Computed values

We ran HSE06 on KNaLiLaI6 in R3 (remark: doubtful: it includes the strain energy of another functional's geometry) and found that its energy of mixing from KNa2LaI6 and KLi2LaI6 in the R3 structure is -1.961 meV/atom.